- CaMnGe2O7 [C2]: LAK largest local spin magnetic moment μ_spin 2.855 Bohr magnetons
- tetragonal Nb2MoZn [P4/mmm, #123]: r²SCAN N(E) within ~0.4 eV of E_F 0.530 states/eV per atom